{"formula": "CaMo₂O₇", "sg": "P1̄, No. 2", "xc": "r2SCAN", "density [g/cm³]": 4.42, "crystal binding energy relative to isolated atoms [eV/atom]": 5.73}
{"formula": "Zr₂Pt₂Sn", "sg": "P4₂/mnm, No. 136", "xc": "r2SCAN", "enthalpy of formation [eV/atom]": -1.1}